compound	space group	functional	energy relative to the Fmmm structure [meV/atom]
CuGe2	I4/mmm	PET-OMat-S (machine-learned potential)	142.4